Relaxed structures from a DFT study of the aqueous cleavage of the Zr-N bond of Zr(OH)3-NHZr(OH)3 (a cluster model of the oxidised surface of a nitride of Zr) by HF; 3 further explicit waters

They can include metastable forms and fragments. Learned potentials proposed many of the starting structures.

An intermediate (1 F, 14 H, 1 N, 9 O and 2 Zr atoms, singlet), relaxed in B3LYP-D4 in a continuum of water:
27
pbc="F F F"
O 1.65 1.258 -0.043
Zr 0.838 0.011 -1.467
O 0.035 -0.391 -3.261
O 2.315 -1.332 -1.396
N -0.48 -1.242 -0.197
Zr -1.13 -0.826 2.021
O -1.431 -0.179 3.919
O -1.771 0.964 1.142
O 0.92 0.242 2.222
F 0.042 -2.425 2.457
O -2.814 -1.896 1.829
O -0.951 1.446 -1.219
O 1.86 1.665 -2.784
H 1.613 2.225 -0.05
H -0.243 0.159 -4.005
H 2.434 -2.178 -1.849
H -0.12 -2.201 -0.186
H -0.932 0.475 4.426
H -2.027 1.715 1.695
H 1.263 0.683 1.378
H 1.65 -0.292 2.572
H -2.972 -2.847 1.756
H -1.385 -1.305 -0.677
H -1.34 1.341 -0.273
H -1.685 1.309 -1.837
H 2.646 2.124 -2.447
H 2.017 1.5 -3.727

The products' complex (1 F, 14 H, 1 N, 9 O and 2 Zr atoms, singlet), relaxed in B3LYP-D4 in a continuum of water:
27
pbc="F F F"
O -1.09 -2.353 -0.471
Zr 0.543 1.65 -0.544
O -0.755 0.031 -1.538
O 1.493 -0.059 0.186
N 2.059 1.196 -2.379
Zr -1.835 -2.124 1.412
O 1.847 3.014 0.154
O -2.38 -0.274 1.8
O 0.32 -1.596 1.849
F -3.638 -2.888 1.003
O -1.637 -3.295 3.038
O -0.333 2.836 -1.924
O -0.827 1.756 0.985
H 0.805 -0.96 1.201
H -0.882 -0.891 -1.158
H 2.066 -0.636 -0.337
H 1.681 0.494 -3.021
H 2.558 2.857 0.791
H -1.83 0.506 1.506
H -0.334 -2.918 -0.688
H 0.562 -1.334 2.751
H -0.841 -3.331 3.587
H 2.975 0.849 -2.08
H -1.57 0.271 -2.003
H -0.45 2.764 -2.88
H 2.235 2.034 -2.941
H -0.741 2.401 1.701
